Calculated properties

| formula | system | theory | remark | result |
|---|---|---|---|---|
| interstitial F at the coincidence interface of Al3Sc(111) with two sheets of graphene | most stable interstitial site, one solute atom per 0.87 nm², matched at 3:16 surface cells, rotated by 30°, graphene strained by 1.8% and 1.8% | r²SCAN+rVV10 | not checked against measurements; an idealized interface, with no sites tried inside the graphene | energy of the segregated solute minus that of the solute at an interstitial site in bulk Al3Sc -2.43 eV |
| H_i at the Al3Sc(111)/TiN(111) CSL interface (N-terminated TiN) | one solute per 0.87 nm² of interface, lattice-matched at 1:4 surface cells with a 0° twist, mismatch strain of -3.4% and -3.4% taken up by TiN | RPBE | not checked against measurements; an idealized interface, with no sites tried inside the TiN | E_seg at the most stable site, relative to a bulk Al3Sc interstitial site (negative = bound) -0.78 eV |
| interstitial N at the Σ3 (112)[1-10] symmetric tilt grain boundary in L12 Al3Sc | solute coverage of one atom per 1.64 nm² | DFT-PBEsol | not checked against measurements | E_seg at the most stable site, relative to a bulk Al3Sc interstitial site (negative = bound) -0.88 eV |
| interstitial C at the coincidence interface of Al3Sc(111) with O-terminated α-quartz SiO2(0001) | one solute atom per 0.87 nm², matched at 3:4 surface cells, rotated by 30°, SiO2 strained by 1.7% and 1.7% | DFT-PBEsol | not checked against measurements; an idealized interface, with no sites tried inside the SiO2; the partner has distorted; a lower structure may exist | E_seg at the most stable site, relative to a bulk Al3Sc interstitial site (negative = bound) -1.26 eV |
| interstitial oxygen at the coincidence boundary between Al3Sc(111) and the N-terminated (0001) surface of WC-type TaN | one solute per 0.87 nm² of interface, lattice-matched at 1:4 surface cells with a 0° twist, mismatch strain of -1.6% and -1.6% taken up by TaN | DFT-PBEsol | not checked against measurements; an idealized interface, with no sites tried inside the TaN | E_seg at the most stable site, relative to a bulk Al3Sc interstitial site (negative = bound) -1.03 eV |